Simulation summary

At the CCSD(T)//PBE0-D3(BJ) level, the gas-phase reaction Pt(MeCp)(CH3)3 → Pt(MeCp)(CH3) + C2H6 (remark: not checked against measurements; a ground state's spin is unsure) shows a molar enthalpy of reaction at 298 K of 96.8 kJ mol⁻¹.